First-principles data

α-As₂Te₃ [C2/m], H at an interstitial site
functional: DD-RSH-CAM
dNN(H–Te) at q = +1: 1.73 Å
dNN(H–As) at q = -1: 1.56 Å